{"compound": "RbK2OsO4(100) surface", "space_group": "I-4m2", "system": "12.7 Å thick film", "method": "r2SCAN+rVV10", "electron affinity (EA) [eV]": 3.53}
{"compound": "CoPS", "space_group": "Pca21", "system": "(100) surface, 10.7 Å film", "method": "GGA-PBEsol", "electron affinity (EA) [eV]": 4.95}
{"compound": "scandium oxide chloride", "space_group": "Pmmn", "system": "free-standing 2D crystal, thickness 1 layer", "method": "HSE06+D3", "electron affinity (EA) [eV]": 3.26}
{"compound": "RbSr2BiO5(100) surface", "space_group": "Immm", "system": "4.2 Å thick film", "method": "HSE06", "electron affinity (EA) [eV]": 2.14}
{"compound": "hafnium germanate(001) surface", "space_group": "P2_12_12", "system": "11.0 Å thick film", "method": "LDA", "electron affinity (EA) [eV]": 2.79}
{"compound": "ordered Ga0.4Al0.6As0.2Sb0.8(010) surface", "space_group": "Cm", "system": "8.6 Å thick film", "method": "r2SCAN+D3(BJ)-ATM", "electron affinity (EA) [eV]": 4.01}
{"compound": "GeBiSbTe4", "system": "free-standing 2D crystal", "method": "LAK", "electron affinity (EA) [eV]": 4.07}
{"compound": "FeAsTe", "space_group": "P21/c", "system": "(010) surface, 9.1 Å film", "method": "r²SCAN", "electron affinity (EA) [eV]": 5.06}
{"compound": "RbAg2Cl3", "system": "(010) film, about 8 Å thick (on the ordered crystal's own axes), with Na for the outermost Ag", "method": "HSE06", "electron affinity (EA) [eV]": 2.01}
{"compound": "B3N2P(100) surface", "space_group": "I-4m2", "system": "8.3 Å thick film", "method": "TASK", "electron affinity (EA) [eV]": 3.74}
{"compound": "ScAsS(100) surface", "space_group": "P4/nmm", "system": "10.9 Å thick film", "method": "r²SCAN", "electron affinity (EA) [eV]": 4.37}
{"compound": "Na4SnSe4(001) surface", "space_group": "P-42_1c", "system": "10.9 Å thick film", "method": "vdW-DF3-opt1", "electron affinity (EA) [eV]": 4.19}
{"compound": "RbNaCdO2(001) surface", "space_group": "C2/c", "system": "4.8 Å thick film", "method": "HSE12s", "electron affinity (EA) [eV]": 1.23}
{"compound": "ordered In0.4Al0.6P0.8Sb0.2(010) surface", "space_group": "Cm", "system": "8.2 Å thick film", "method": "mBEEF", "electron affinity (EA) [eV]": 4.14}
{"compound": "BeZnTe2", "space_group": "Cm", "system": "(010) surface, 6.2 Å film", "method": "GGA-PBEsol", "electron affinity (EA) [eV]": 4.08}
{"compound": "KSrSb(10-10) surface", "space_group": "P6_3/mmc", "system": "10.0 Å thick film", "method": "r2SCAN+D3(BJ)-ATM+SOC", "electron affinity (EA) [eV]": 3.56}
{"compound": "RbKNaSb(10-10) surface", "space_group": "P-3m1", "system": "14.6 Å thick film", "method": "MS1", "electron affinity (EA) [eV]": 2.32}
{"compound": "ZrBrCl", "space_group": "P2_1/m", "system": "free-standing 2D crystal, thickness 1 layer", "method": "r2SCAN+D3(BJ)-ATM", "electron affinity (EA) [eV]": 3.99}
{"compound": "Ba2SnTe3(11-20) surface", "space_group": "P-3m1", "system": "4.8 Å thick film", "method": "HSE06", "electron affinity (EA) [eV]": 2.12}
{"compound": "HfPtSe2Te2", "space_group": "Cm", "system": "free-standing 2D crystal, thickness 1 layer", "method": "HSE06+D3(BJ)", "remark": "doubtful", "electron affinity (EA) [eV]": 4.53}
{"compound": "Pb3SeTe2(100) surface", "space_group": "P4/nmm", "system": "11.3 Å thick film", "method": "HSE06", "electron affinity (EA) [eV]": 3.92}
{"compound": "ordered PbS0.6Se0.2Te0.2(100) surface", "space_group": "Imm2", "system": "8.5 Å thick film", "method": "LDA", "electron affinity (EA) [eV]": 3.95}
{"compound": "RbBaBr3(100) surface", "space_group": "Pmmn", "system": "9.8 Å thick film", "method": "HSE06", "electron affinity (EA) [eV]": 1.86}
{"compound": "H2P2ZrO6", "space_group": "P-3", "system": "free-standing 2D crystal, thickness 1 layer", "method": "HSE06+D3", "electron affinity (EA) [eV]": 1.46}